Q: What does MACE-MPA-0 (machine-learned potential) give for La₂InCu in Fm3̄m?
A: The isotropic shear modulus μ (Hill approximation) is 14.79 GPa, the VRH Young's modulus is 40.28 GPa, the c11 is 60.77 GPa, the c12 is 42.32 GPa, the c44 is 20.30 GPa and the Poisson's ratio (Voigt–Reuss–Hill average) is 0.361.

Task: estimate the SevenNet-0+D3(BJ) (machine-learned potential) result for IrSnSe in P2₁/c.
Answer: isotropic shear modulus μ (Hill approximation) 31.99 GPa, VRH Young's modulus 88.46 GPa, Poisson's ratio (Voigt–Reuss–Hill average) 0.383, v_L (polycrystal) 3.951 km/s, transverse sound velocity v_t of the polycrystalline aggregate 1.722 km/s and Debye temperature from elastic constants 213.3 K